Calculated properties

Q: What does r2SCAN meta-GGA give for a RhCu5Al6(010) slab in Cmmm, orthorhombic (18.9 Å slab)?
A: The E_vac − EF is 4.72 eV.

Q: What does GGA-PBEsol give for Co3PdNi in Cmcm?
A: The E_f is 0.05 eV per atom.

Task: estimate the v2-sregTM result for CePt2RhB in P4/mmm, tetragonal (remark: doubtful: the average over energy may be far from the value at the Fermi level itself, and can even change the other way).
Answer: N(E) within ~0.4 eV of EF 1.218 states/eV per atom

Task: estimate the B1WC result for MgAg2SiS4 in Fmm2, orthorhombic.
Answer: optical transition energy (median) 7.378 eV

Q: What does GGA-PBEsol give for Y7Pd2S2 in Imm2, orthorhombic (remark: without LO-TO splitting)?
A: The top zone-centre optical mode is 255 1/cm.

Q: What does PET-OMat-S (machine-learned potential) give for the (100) surface of Sc2Zn in I4/mmm (8.1 Å film)?
A: The surface energy per unit area is 1.21 J m-2.

Q: What does GGA-PBEsol give for Nb3AsSe3 in P63/m, hexagonal?
A: The N(E) within ~0.4 eV of EF is 0.430 states/eV per atom.

Q: What does BLYP give for CaPdAs2 in Cmcm, orthorhombic?
A: The computed band gap Eg is 0.00 eV.

Q: What does DFT-LDA give for Si substituting for In (site 7 of 7) in In7P2As4Sb in Cm (1 in 21) (remark: doubtful: it includes the strain energy of another functional's geometry)?
A: The substitution energy E_sub is 1.00 eV.

Task: estimate the PET-OMAD-S (machine-learned potential) result for La2Zn2SiGe in C2/m.
Answer: cell volume per atom 22.0 Å³/atom

Task: estimate the PBEsol+DMFT result for a FeCo2Ni2(0001) slab in R-3m, rhombohedral (10.1 Å slab).
Answer: largest long-lived d-shell local moment in the paramagnetic state 1.898 μB and highest instantaneous on-site magnetic moment of the d electrons 2.435 μB

Task: estimate the r2SCAN meta-GGA result for GaAl2AsSb2 in I-4m2, tetragonal.
Answer: E_f -0.34 eV per atom

Q: What does v2-sregTM give for a BaAu3Ge(100) slab in I4mm, tetragonal (11.9 Å slab)?
A: The N(E) within ~0.2 eV of EF is 0.422 states/eV per atom.

Q: What does r2SCAN meta-GGA give for a TaNbSi(110) slab in Fmmm, orthorhombic (4.4 Å slab)?
A: The E_vac − EF is 3.98 eV.

Task: estimate the r2SCAN+rVV10 result for Cd substituting for Hf in cotunnite HfO2 in Pnma (1 in 8).
Answer: net spin magnetization integrated over the cell 2 μB and maximum site-projected spin moment 0.409 μB

Task: estimate the GGA-PBEsol result for a neutral Ru-on-As antisite in ThCr2Si2-type BaRu2As2 in I4/mmm (25-atom cell).
Answer: N(E) within ~0.4 eV of EF 0.715 states/eV per atom